Simulation summary

r2SCAN gives C49 titanium disilicide (space group Cmcm, orthorhombic) (remark: not checked against measurements) a ballistic conductance per unit area across the (111) plane of 0.375 ×10¹⁵ S/m² and a direction-averaged specific Sharvin conductance of 0.330 ×10¹⁵ S/m².
HSE06 on r²SCAN geometries predicts that an O atom (bonded to 2 In and 2 Zn; 2.67 Å from the defect) at an O vacancy holding two H (charge 0; as two H on metals; the missing O was bonded to 2 In and 1 Zn; nearest metals Zn at 1.9 Å, In at 2.0 Å, In at 2.1 Å, In at 3.1 Å and In at 3.4 Å) in amorphous In-Zn oxide (In:Zn = 1:1) (remark: such values missed their lab check; a learned potential made the glass; includes a lasting rearrangement of the glass) has a ¹⁷O quadrupolar coupling constant C_Q of 1.21 MHz.
transition-state theory on HSE06-D3(BJ)//r²SCAN+rVV10 predicts that SiCl4 adsorbed on amorphous Si₂N₂O substrate exposing 1.7 NH₂, 3.4 OH and 3.4 NH sites per square nanometer (1.18 nm² cell) (remark: not checked against measurements; one patch of a glass that a learned potential made; the slab has a lower form) has an Arrhenius E_des for intact molecular desorption at 250 °C of 0.45 eV, a log10 of the rate coefficient for molecular desorption in s⁻¹ at 150 °C of 10.3, a log10 of the rate coefficient for molecular desorption in s⁻¹ at 250 °C of 11.3, a log10 of the rate coefficient for molecular desorption in s⁻¹ at 350 °C of 12.0 and a log10 of the rate coefficient for molecular desorption in s⁻¹ at 450 °C of 12.5.
r²SCAN+rVV10 predicts that the reaction H(g) + F* → HF(g) (abstraction by a radical) at a surface C atom on otherwise H-capped (000-1) surface of the 4H polytype of SiC (a neighbouring C bears H, 0.98 nm² cell) (remark: not checked against measurements) has an energy change on reactant adsorption (adsorbed minus separated) of -0.08 eV, a reaction energy after byproduct desorption, relative to the separated reactants of -1.64 eV, a net energy change for adsorption plus surface reaction, starting from separated reactants and excluding product desorption of -2.10 eV and a desorption energy E_des of the gaseous product of 0.46 eV.
r²SCAN on PBEsol geometries predicts that randomly placed Al vacancies in RhAl (space group Pm-3m) (6.1 per 100 lattice sites, or 12% of the Al sites) has an electronic density of states at the Fermi energy, N(EF) of 0.24 states/(eV atom).
harmonic transition-state theory on r²SCAN+rVV10//rev-vdW-DF2 predicts that the formation of H* and I* from HI* on Si-terminated tetragonal MoSi₂(112) precovered with 14.5 × 10¹⁴ O atoms/cm² (1.24 nm² cell) (remark: the same calculation in rev-vdW-DF2 missed its lab check on clean surfaces' barriers; the surface itself rearranges; the layer has a lower arrangement that the search missed; may include a further rebuilding of the surface) has a log10 k_fwd (s⁻¹) at 200 °C of 11.5, a log10 k_fwd (s⁻¹) at 300 °C of 11.7 and a log10 k_fwd (s⁻¹) at 400 °C of 11.9.
r²SCAN-D4/SMD//B3LYP-D4 predicts that Si–O bond cleavage in Si(OH)₂F-OSi(OH)₃ (a cluster model of SiO₂) by HCl in aqueous solution (3 further explicit waters, etchant at 1 mol/L, its parts already together, associative path) (remark: this method missed its lab check; in ωB97M-V/SMD it lies below a neighboring minimum, so is no barrier from that side) has a first transition-state free energy with respect to infinitely separated reactants (silicon–chlorine bond formation and hydrogen transfer, 25 °C) of 71.7 kJ mol⁻¹.
HSE06 predicts that (Zn, Hf)-codoped w-GaN with Zn on 4.17% and Hf on 4.17% of cation sites (stress-free, one quasi-random Ga44Zn2Hf2N48 cell, single domain) (remark: not checked against measurements) has a piezoelectric tensor component e33 of 0.87 C/m2, a piezoelectric tensor component e31 of -0.42 C/m2, a piezoelectric tensor component e15 of -0.29 C/m2 and an e31,f of -0.67 C/m2.
r²SCAN ΔSCF on r²SCAN+rVV10 geometries gives an F atom (bonded to W, and to Mo of the surface; one of 3 alike) of intact adsorbed WF6 on clean Mo(110) (coverage 0.89 per nm²) (remark: not checked against measurements; partly dissociated, with a bond stretched by over 18%; at best metastable, as a reacted form is lower) a chemical shift of the fluorine 1s binding energy relative to fluorine bonded to tungsten in WF₆ vapour, corrected by adding the work function of the adsorbate-free surface of -4.03 eV, an initial-state part of BE(F 1s) + Φ(adsorbate-free surface) − BE(1s of W-bonded F in WF₆ gas) of -1.14 eV and a final-state contribution to the F 1s core-level shift relative to F bonded to W in gas-phase WF₆, with the work function of the adsorbate-free surface added of -2.89 eV.
HSE06 ΔSCF gives an O atom (bonded to 2 Si at 1.63 to 1.64 Å with an angle of 131°; 5.3 Å from the defect's centre; 1.6 Å into the amorphous SiO2 from the interface) at a regular Si-Si bond with added F (charge +1; 0.6 Å into the Si from the interface) in a stack of (001)Si/SiO₂ structure (model no. 3) (remark: atoms' shifts narrowly missed their lab check; one small model of the interface; the passivant doesn't stay bonded at the defect; the named bond stays whole, and another breaks) an O 1s binding energy shift relative to the average inside the defect-free amorphous SiO₂ of -0.43 eV.
r²SCAN on r²SCAN+rVV10 geometries predicts that the reaction Si-N + HF → Si-F + H-N of one molecule with one Si-N bond in amorphous SiCN:H dielectric whose H atomic fraction is 21% (represented by Si₄₆N₃₂C₂₆H₂₈) (at the bond with the lowest transition state found) (remark: barely checked against measurements; the glass is a bond-switching model; this glass's gap and easiest reactions may be those of defects; probably about 0.2 eV too low, to judge by coupled cluster on molecules) has an activation barrier ΔE‡ referenced to the molecule's most stable precursor state at the bond of 0.26 eV.
r2SCAN predicts that an H atom (neighbours Zn at 1.57 Å (which has 3 O), Zn at 1.74 Å (3 O); nearest O at 2.23 and 2.72 Å) at an O vacancy holding one H (charge -1; as H on metal; the missing O was bonded to 1 In, 1 Ga and 2 Zn; nearest metals Ga at 1.5 Å, In at 1.9 Å, Zn at 2.2 Å, In at 3.0 Å and In at 3.6 Å) in amorphous In-Ga-Zn-O (In:Ga:Zn = 2:1:2) (remark: such values missed their lab check, which had only other elements; a learned potential made the glass; metals trap two of the electrons, and in HSE06 such forms are almost never as stable as charge +1) has a quadrupolar coupling C_Q(²H) of 0.066 MHz and a quadrupole asymmetry parameter η of 0.58.